Simulation summary

HfGe$_{4}$SiN$_{8}$ (R3m, rhombohedral)
functional: DFT-r2SCAN
E$_{f}$: -0.38 eV/atom

Rb$_{2}$Li$_{2}$PbO$_{4}$ (C2/m, monoclinic)
functional: optB88-vdW
electron effective mass m*: 0.43 m0